According to r2SCAN, a Zn atom (bonded to 5 O; 2.66 Å from the defect) at interstitial H (charge +1; as a hydroxyl; nearest metals Ga at 2.5 Å, Zn at 2.5 Å, Zn at 2.7 Å, Ga at 2.8 Å and Ga at 3.0 Å) in am-InGaZnO4 (remark: such values missed their lab check; a learned potential made the glass; includes a lasting rearrangement of the glass) has an electric quadrupole interaction constant C_Q(⁶⁷Zn) of 15.8 MHz and an EFG asymmetry parameter η of 0.65.

According to HSE06 on r²SCAN geometries, a Zn atom (bonded to 4 O; 3.75 Å from the defect) at an O vacancy (charge +2; the missing O was bonded to 4 Zn; nearest metals Zn at 2.2 Å, Zn at 2.3 Å, Zn at 2.5 Å, Zn at 2.6 Å and Zn at 2.7 Å) in a-In–Ga–Zn–O with cation ratio In:Ga:Zn = 1:3:6 (remark: such values missed their lab check; a learned potential made the glass) has an electric quadrupole interaction constant C_Q(⁶⁷Zn) of -17.7 MHz.

According to r2SCAN, a Zn atom (bonded to 4 O; to 5 O without the defect; 3.71 Å from the defect) at an O vacancy (charge +2; the missing O was bonded to 1 In and 3 Zn; nearest metals Zn at 2.1 Å, In at 2.2 Å, Zn at 2.3 Å, Zn at 2.4 Å and In at 3.4 Å) in amorphous In-Zn-O with In:Zn = 1:3 (remark: such values missed their lab check; a learned potential made the glass; includes a lasting rearrangement of the glass) has an electric quadrupole interaction constant C_Q(⁶⁷Zn) of 20.6 MHz and an EFG asymmetry parameter η of 0.81.